Computed values

crystal & space group & method & remark & mixing energy relative to HfZrSi₄ and HfTaSi₄ in the F222 structure [meV per atom] \\
\hline
Hf2ZrTaSi8 & C222 & RPBE & doubtful: it includes the strain energy of another functional's geometry & -1.598 \\